{"compound": "NiSi2", "space_group": "Fm-3m", "system": "H trapped at a vacancy of Ni", "method": "PBEsol on rescaled r²SCAN geometries", "remark": "not checked against measurements", "common logarithm of the vacancy content per matrix atom that puts half of the H in H–vacancy complexes at 100 °C": -7.9, "common logarithm of the vacancy content per matrix atom that puts half of the H in H–vacancy complexes at 400 °C": -5.0, "common logarithm of the vacancy content per matrix atom that puts half of the H in H–vacancy complexes at 800 °C": -3.4}